DFT results

crystal, space group, case, functional, result, experiment
Al8N2AsP3Sb2, C2, -, GW (G₀W₀@HSE06), onset of the high-absorption region (α ≥ 10/μm) 2.837 eV; reflectivity R(λ = 589 nm) 27.74 %; refractive index at 589 nm 3.226; k (589 nm) 0.001; refractive index at 193 nm 2.054; k (193 nm) 2.646, -
orthorhombic InWN₃, Pmc2₁, -, AK13, onset of the high-absorption region (α ≥ 10/μm) 2.267 eV; reflectivity R(λ = 589 nm) 35.02 %; refractive index at 589 nm 3.868; k (589 nm) 0.340; refractive index at 193 nm 2.241; k (193 nm) 1.621, -
monoclinic CdGe₂Br₆, C2/m, -, r2SCAN+rVV10, onset of the high-absorption region (α ≥ 10/μm) 3.486 eV; reflectivity R(λ = 589 nm) 18.85 %; refractive index at 589 nm 2.535; k (589 nm) 0.000; refractive index at 193 nm 1.297; k (193 nm) 2.062, -
rhombohedral TlAgMnSnCl₆, R3, -, DFT-PBEsol, onset of the high-absorption region (α ≥ 10/μm) 2.733 eV; reflectivity R(λ = 589 nm) 19.02 %; refractive index at 589 nm 2.547; k (589 nm) 0.000; refractive index at 193 nm 1.883; k (193 nm) 1.233, -
trigonal Sr₂SH₂, P3̄m1, +4.5% [11̄00]/[0001] shear strain, sX-LDA, onset of the high-absorption region (α ≥ 10/μm) 3.711 eV; reflectivity R(λ = 589 nm) 12.22 %; refractive index at 589 nm 2.075; k (589 nm) 0.000; refractive index at 193 nm 2.230; k (193 nm) 1.171, -
K2SBr3F3, Fmm2, -, hybrid DFT (HSE06), onset of the high-absorption region (α ≥ 10/μm) 2.721 eV; reflectivity R(λ = 589 nm) 11.72 %; refractive index at 589 nm 2.041; k (589 nm) 0.000; refractive index at 193 nm 1.706; k (193 nm) 0.183, -
2H-WSe2, P63/mmc, +3.38% shear strain between [1-100] and [11-20], rev-vdW-DF2, onset of the high-absorption region (α ≥ 10/μm) 1.814 eV; reflectivity R(λ = 589 nm) 44.33 %; refractive index at 589 nm 4.796; k (589 nm) 0.929; refractive index at 193 nm 1.638; k (193 nm) 2.348, unstrained WSe2 (P63/mmc): refractive index 4.5
trigonal SrBi₂O₆, P3̄1m, -, GW (G₀W₀@r2SCAN), onset of the high-absorption region (α ≥ 10/μm) 3.725 eV; reflectivity R(λ = 589 nm) 11.78 %; refractive index at 589 nm 2.045; k (589 nm) 0.000; refractive index at 193 nm 2.078; k (193 nm) 0.531, -
4H-ZnS, -, (112̄0) plane strained biaxially by +1%, DD-PBE0, onset of the high-absorption region (α ≥ 10/μm) 4.554 eV; reflectivity R(λ = 589 nm) 16.63 %; refractive index at 589 nm 2.377; k (589 nm) 0.000; refractive index at 193 nm 3.058; k (193 nm) 1.348, unstrained ZnS (phase not stated): refractive index 2.356 (298 K)
rhombohedral Sc₃InO₆, R3, -, MS-B86bl, onset of the high-absorption region (α ≥ 10/μm) 4.891 eV; reflectivity R(λ = 589 nm) 13.40 %; refractive index at 589 nm 2.155; k (589 nm) 0.000; refractive index at 193 nm 2.506; k (193 nm) 1.256, -
monoclinic AgCd₂InS₄, Cm, -, DFT (r2SCAN), onset of the high-absorption region (α ≥ 10/μm) 3.115 eV; reflectivity R(λ = 589 nm) 19.18 %; refractive index at 589 nm 2.535; k (589 nm) 0.224; refractive index at 193 nm 2.167; k (193 nm) 1.548, -
orthorhombic SnAlF₅, Immm, -, DFT-PBEsol, onset of the high-absorption region (α ≥ 10/μm) 4.176 eV; reflectivity R(λ = 589 nm) 7.055 %; refractive index at 589 nm 1.723; k (589 nm) 0.000; refractive index at 193 nm 1.037; k (193 nm) 0.991, -
orthorhombic InS, Pnnm, -, DFT (r2SCAN), onset of the high-absorption region (α ≥ 10/μm) 2.312 eV; reflectivity R(λ = 589 nm) 30.42 %; refractive index at 589 nm 3.460; refractive index at 193 nm 1.766; k (193 nm) 1.865, -
trigonal MgO, P3m1, in the unit cell of ZnO, DFT (r2SCAN), onset of the high-absorption region (α ≥ 10/μm) 4.981 eV; reflectivity R(λ = 589 nm) 6.457 %; refractive index at 589 nm 1.681; k (589 nm) 0.000; refractive index at 193 nm 1.871; k (193 nm) 0.312, unstrained MgO (Fm-3m): refractive index 1.74 (mean index)
Sr2ZnWO6, I4/m, -, DFT-PBEsol, onset of the high-absorption region (α ≥ 10/μm) 3.306 eV; reflectivity R(λ = 589 nm) 18.06 %; refractive index at 589 nm 2.478; k (589 nm) 0.000; refractive index at 193 nm 2.189; k (193 nm) 0.606, -
monoclinic Mg₂HgO₃, P2/m, in the unit cell of Mg₂CdO₃, r2SCAN-L, onset of the high-absorption region (α ≥ 10/μm) 2.500 eV; reflectivity R(λ = 589 nm) 18.99 %; refractive index at 589 nm 2.500; k (589 nm) 0.306; refractive index at 193 nm 1.598; k (193 nm) 0.820, -